compound  system  method  remark  result
Mn(C11H12N)(CO)3(s)  molecular crystal, space group P-1, 2 formula units per primitive cell  rev-vdW-DF2  this method missed its lab check on differences between like compounds; this functional's sublimation energies depend on the pseudopotentials  energy of sublimation in the static-lattice approximation 116.7 kJ mol⁻¹; ΔH_subl at T = 298 K 111.6 kJ mol⁻¹; E_coh (relative to isolated molecules at the in-crystal geometry) 118.7 kJ mol⁻¹; energy change on relaxing an isolated molecule from its crystal geometry -2.0 kJ mol⁻¹
Hf0.5Zr0.5O2-on-SiO2 dielectric stack on the (001) surface of silicon  Si atom (bonded to 4 Si at 2.34 to 2.35 Å; 2.7 Å from the defect's centre; 7.1 Å into the Si from the Si/SiO2 interface at the channel's lower face) at interstitial H (charge -1; 7.4 Å into the Si from the Si/SiO2 interface at the channel's lower face) in a stack  HSE06 ΔSCF  atoms' shifts narrowly missed their lab check; one small model of the interface; the frozen core made Si's shifts 12% too large in test molecules  binding-energy shift of the Si 2p photoemission line from its mean position in the defect-free Si interior -0.45 eV
splitting of surface-bound SiCl2OC(CH3)(CHC(CH3)(O)) into acac* and SiCl2* on the Co/Si-terminated (110) facet of CoSi2  acac: acetylacetonate  rev-vdW-DF2  not checked against measurements  reaction energy relative to isolated adsorbed species, without coadsorbate interactions 0.27 eV
sapphire (Al2O3)  substitutional silver impurity at the aluminum site, net spin 1 μB at charge +1 and 2 μB at charge 0  DFT (r2SCAN)  such values missed their lab check  emission bandwidth at 0 K for electron capture by a center of charge +1 0.67 eV
In2O3 in the amorphous phase  O atom (neighbours In at 2.11 Å (which has 5 O), In at 2.19 Å (6 O), In at 2.31 Å (6 O), In at 2.34 Å (6 O), In at 2.62 Å (6 O); 2.44 Å from the defect) at an O vacancy (charge +2; the missing O was bonded to 3 In; nearest metals In at 2.2 Å, In at 2.3 Å, In at 2.4 Å, In at 3.1 Å and In at 3.2 Å)  LAK ΔSCF on r²SCAN geometries  not checked against measurements; a learned potential made the glass; without the cell's charged background, about 0.2 eV higher per unit of positive charge  EB(O 1s) − ⟨EB(O 1s, defect-free film)⟩ 0.42 eV
wet-etch step in which aqueous OH⁻ breaks the Ge-O bond of the SiGe oxide model Ge(OH)3-OSiH3  6 further explicit waters, etchant at 1 mol/L, associative path  ωB97M-V/SMD//B3LYP-D4  this method missed its lab check  ΔEel(separated reactants → product complex) -97.5 kJ mol⁻¹
Pd monomer at a close-packed step on Ni(100)  -  transition-state theory on r²SCAN+rVV10 with RPBE's prefactor  this method missed its lab check on barriers; the prefactor is assumed, and may be tenfold off  interlayer mass-transport rate per path, exchange mechanism, downward, at 25 °C 9.1e-05 s⁻¹; interlayer mass-transport rate per path, exchange mechanism, downward, at 100 °C 0.19 s⁻¹; interlayer mass-transport rate per path, exchange mechanism, downward, at 250 °C 1100 s⁻¹; interlayer mass-transport rate per path, exchange mechanism, downward, at 400 °C 140000 s⁻¹
gas-phase dissociation Pt(CO)3(NMe3) → Pt(CO)3 + NMe3  -  B2GP-PLYP-D3(BJ)//ωB97X-D3(BJ)  not checked against measurements  energy required to break the bond at T = 0 K 0.55 eV
Si-I  gold–sodium complex (Au_Si–Na_i), charge +1, spin 1/2, about Cs symmetry  r²SCAN on HSE06 geometries  the ground state is unsure  net unpaired spin on all gold atoms combined 0.15 electrons; net unpaired spin on all sodium atoms combined 0.01 electrons; net unpaired spin on all silicon atoms combined 0.85 electrons
SnF4(001) surface  reaction Sn(N2H4)* + N2H4(g) → Sn(N2H4)2* at a top Sn atom (originally bonded to 6 F), 1.65 nm² cell  RPBE//r²SCAN+rVV10  not checked against measurements  reaction energy of ligand uptake -0.57 eV
the reaction Mo((CH3)3CN)2(N(CH3)2)2* → Mo((CH3)3CN)2(N(CH3)2)* + N(CH3)2* on Mo(321) precovered with 7.8 H per nm²  1.67 nm² cell  harmonic transition-state theory on r²SCAN+rVV10//rev-vdW-DF2  the same calculation in rev-vdW-DF2 missed its lab check on clean surfaces' barriers; the barrier may be far too high, as the path may not begin at the reactant's lowest pose; the saddle has no imaginary mode on a rigid slab; may be too fast, as any rise to the separated fragments isn't counted  log10 of the forward rate coefficient in s⁻¹ at 200 °C 8.0; log10 of the forward rate coefficient in s⁻¹ at 300 °C 8.6; log10 of the forward rate coefficient in s⁻¹ at 400 °C 9.1; log₁₀ of the reaction probability per gas-surface collision at 300 °C, without blocking by the layer 0.0
β-Si3N4 (0001) with surface densities of 6.0 nm⁻² for NH2 and 6.0 nm⁻² for NH  N atom (in H5N2Si; bonded to 2 H and N) of the adsorbed product of the step N-SiH2Cl* + N2H4 → N-SiH2(NHNH2)* + HCl (earlier: SiH2Cl2 binds at N-H and loses Cl as HCl), coverage 0.67 per nm²  r²SCAN ΔSCF on r²SCAN+rVV10 geometries  not checked against measurements; the product may have lower forms  N 1s core-level shift with respect to N bound to 2 H and another N in gaseous N2H4 -1.79 eV; initial-state contribution to the N 1s core-level shift relative to N bonded to 2 H and N in gas-phase N2H4 -0.26 eV; core-hole screening contribution to the N 1s binding energy shift with respect to N bound to 2 H and another N in gaseous N2H4 -1.53 eV
pristine Pt(111)  ordered monolayer of the sulfonic acid C6H6O3S (R-SO3H → RSO3* + ½ H2, R = phenyl)  BEEF-vdW on rev-vdW-DF2 geometries  this kind of calculation missed its lab check; at one density or more, includes a rearrangement of the surface  grafting density σ with minimum energy per molecule (σ = 3.75, 4.28 or 5) 3.75 molecules/nm²
α-quartz SiO2(10-10) with 7.6 vicinal silanols per nm²  etch step (*O)3SiF + HF(g) → (*O)2SiF2 + *OH (HF breaking the Si-O back bond, with a neighbouring group of the surface as the proton's relay), 1.31 nm² cell  transition-state theory on HSE06-D3(BJ)//r²SCAN+rVV10 with a ωB97M-V cluster correction  r2SCAN+rVV10 missed its lab check on barriers  common logarithm of the rate in s⁻¹ per empty site for crossing the barrier from the gas at 1 Torr and 25 °C -18.8; common logarithm of the rate in s⁻¹ per empty site for crossing the barrier from the gas at 1 Torr and 250 °C -10.0; common logarithm of the rate in s⁻¹ per empty site for crossing the barrier from the gas at 1 Torr and 600 °C -5.3; base-10 logarithm of the first-order rate constant in s⁻¹ for reaction of the adsorbed reactant at 25 °C -18.8; base-10 logarithm of the first-order rate constant in s⁻¹ for reaction of the adsorbed reactant at 250 °C -5.6; base-10 logarithm of the first-order rate constant in s⁻¹ for reaction of the adsorbed reactant at 600 °C 1.4
SiO2 film on the Si(111) substrate in model 2  Si atom (bonded to 3 O at 1.59 to 1.89 Å and 1 Si at 2.35 Å; 3.3 Å from the defect's centre; 0.6 Å into the amorphous SiO2 from the interface) at a Si dangling bond (backed by three O) (charge +1; 1.0 Å into the amorphous SiO2 from the interface) in a stack  r²SCAN ΔSCF on HSE06 geometries  atoms' shifts narrowly missed their lab check; one small model of the interface; a final state kept from drawing electrons into an empty level; the frozen core made Si's shifts 12% too large in test molecules  ΔEB(Si 2p) relative to the same atom in the defect-free system 1.15 eV
pristine Cu(111)  surface Cu atom (bonded to 9 Cu, and to N of the adsorbate; 0.2 Å above the adsorbate-free surface's top heavy atom; one of 2 alike) beside the adsorbed product of the step SiH3(NiPr2) → SiH3* + NiPr2*, coverage 1.14 per nm²  PBEsol ΔSCF on r²SCAN+rVV10 geometries  its lab check passed, but had no case like this; the product may have lower forms  Cu 2p3/2 BE (vs. EF, one-point calibration to experiment) 932.48 eV; Cu 2p3/2 binding energy shift relative to the substrate peak -0.33 eV